Formula, Space group, Case, Functional, Ionization energy [eV]
ZrCaO3(11-20) surface, R3c, 8.4 Å film, GGA-PBEsol, 6.0